First-principles data

Compound, Symmetry, Case, Method, Result, measured
YFe2H3, R-3m, "double counting: fixed, kelvin: 600", "PBEsol+DMFT at 600 K with a fixed double counting, paramagnetic", paramagnet's gap by DMFT 0.0 eV; paramagnet's largest lasting local moment along one axis by DMFT 2.8 μB; largest instantaneous local moment along one axis by DMFT 2.94 μB, -
CoGeB2O6, R-3, "double counting: following, kelvin: 1200", "PBEsol+DMFT at 1200 K, paramagnetic", paramagnet's gap by DMFT 3.5 eV; paramagnet's largest lasting local moment along one axis by DMFT 2.9 μB; largest instantaneous local moment along one axis by DMFT 2.92 μB, -
WMnBe, Cmcm, "double counting: fixed, kelvin: 600", "PBEsol+DMFT at 600 K with a fixed double counting, paramagnetic", "paramagnet's gap by DMFT 0.0 eV; mass enhancement by DMFT 1.3; electronic heat capacity coefficient γ by DMFT, per formula unit 9.3 mJ/(mol K²); paramagnet's largest lasting local moment along one axis by DMFT 0.5 μB; largest instantaneous local moment along one axis by DMFT 2.05 μB", -
manganese iron scandium oxide (MnFeScO4), P-4m2, "double counting: following, kelvin: 600", "PBEsol+DMFT at 600 K, paramagnetic", paramagnet's gap by DMFT 3.2 eV; paramagnet's largest lasting local moment along one axis by DMFT 4.8 μB; largest instantaneous local moment along one axis by DMFT 4.79 μB, -
Mn4Sr2GeP3, P4/mmm, "double counting: fixed, kelvin: 600", "PBEsol+DMFT at 600 K with a fixed double counting, paramagnetic", paramagnet's gap by DMFT 0.0 eV; paramagnet's largest lasting local moment along one axis by DMFT 3.3 μB; largest instantaneous local moment along one axis by DMFT 3.54 μB, -
nickel cobalt selenide (Ni2CoSe2), C2, "double counting: fixed, kelvin: 600", "PBEsol+DMFT at 600 K with a fixed double counting, paramagnetic", "paramagnet's gap by DMFT 0.0 eV; mass enhancement by DMFT 2.0; electronic heat capacity coefficient γ by DMFT, per formula unit 22.9 mJ/(mol K²); paramagnet's largest lasting local moment along one axis by DMFT 0.8 μB; largest instantaneous local moment along one axis by DMFT 1.59 μB", -
Ni4La3P4O2, I4/mmm, -, "PBEsol+DMFT at 600 K with a fixed double counting, paramagnetic", "paramagnet's gap by DMFT 0.0 eV; mass enhancement by DMFT 1.2; electronic heat capacity coefficient γ by DMFT, per formula unit 12.1 mJ/(mol K²); largest instantaneous local moment along one axis by DMFT 1.01 μB; paramagnet's largest lasting local moment along one axis by DMFT 0.0 μB", "band gap = 0 eV (a metal, no gap)"
nickel hydride (Ni5H), I4/m, "double counting: fixed, kelvin: 600", "PBEsol+DMFT at 600 K with a fixed double counting, paramagnetic", "paramagnet's gap by DMFT 0.0 eV; mass enhancement by DMFT 2.0; electronic heat capacity coefficient γ by DMFT, per formula unit 86.7 mJ/(mol K²); paramagnet's largest lasting local moment along one axis by DMFT 0.3 μB; largest instantaneous local moment along one axis by DMFT 1.03 μB", -